## monoclinic HfO2 (space group P21/c), Si on Hf's site next to W on Hf's site, net spin 2 μB at charge 0 and 1 μB at charge -1, in a metastable form at charge -1
DFT (r2SCAN) results
remark: such energies were too low in their lab check
vertical photoionization energy (electron release from charge -1): 1.37 eV

## the reaction SiH2Cl2* → SiHCl2* + H* on Co/Si-terminated CoSi(100) precovered with 13.7 Si per nm², 1.17 nm² cell
r2SCAN+rVV10//rev-vdW-DF2 results
remark: not checked against measurements; the slab's lower magnetic state isn't used
reaction energy (each species adsorbed separately): -1.03 eV

## [Mn(C$_2$H$_3$N$_3$)$_2$(H$_2$O)$_4$]²⁺(aq), octahedral, sextet, ligand bound by 2 ring N, protonated at ring N ×2; ligand, in any protonation state: 1,2,4-triazole
ωB97M-V/SMD//B3LYP-D4 with no outer waters results
intrinsic atomic orbital charge on Mn: 1.45 e
mean intrinsic atomic orbital charge per 1,2,4-triazole ligand: 0.14 e
mean intrinsic atomic orbital charge per water ligand: 0.07 e
intrinsic atomic orbital charge on the most positive H: 0.434 e
spin population on Mn: 4.80

## interstitial H near SiO$_2$ on polar Al$_{0.25}$Ga$_{0.75}$N faces, 3.6 Å into amorphous SiO$_2$ from interface 2, N face (000$\bar{1}$) of Al$_{0.25}$Ga$_{0.75}$N against SiO$_2$, bonded to 1 O at charge +1 and to 1 Ga at charge -1
TASK results
remark: one site in one model; includes a wider rearrangement of the stack; the same calculation in HSE06 missed its lab check
transition level above valence band of Al0.25Ga0.75N (+1/-1): 2.69 eV